Calculated properties

| Compound | Space group | Method | Calculated minimum direct band gap [eV] |
|---|---|---|---|
| PtB2O4 | C2/c | HSE06 | 1.008 |